Calculated properties

| crystal | space group | case | functional | work function [eV] |
|---|---|---|---|---|
| ScHfCuGa | F-43m | (110) surface, 4.6 Å film | vdW-DF | 3.2 |
| RuGeSi | P4/nmm | (001) surface, 21.5 Å film | LDA | 4.9 |
| YRhGe | Pnma | (110) facet, 9.1 Å film | LDA | 3.9 |
| MgLa2 | Cmcm | (100) facet, 5.7 Å film | r2SCAN | 2.9 |
| TaNbWMo | P4mm | (110) facet, 11.3 Å film | PBEsol | 4.6 |
| WAl | - | (001) surface slab, about 11 Å thick, with Si for the outermost Al | PBEsol | 3.9 |
| Sc3CuAl2 | - | (101) film, about 12 Å thick ({310} on the underlying cubic axes), with In for the outermost Al | HSEsol | 3.6 |
| Ag3Cu2Al2 | R3m | (11-20) surface, 4.2 Å film | r2SCAN+SOC | 4.5 |